Computed values

## α-cristobalite SiO2(101) with 4.9 single silanols per nm², C atom (in a molecule with no bond to the surface; bonded to 3 H and C) of intact adsorbed BuOH, coverage 0.61 per nm²
r²SCAN+rVV10 results
bond length C-H: 1.09 Å
bond length C-C: 1.52 Å
height above the adsorbate-free surface's top heavy atom: 2.4 Å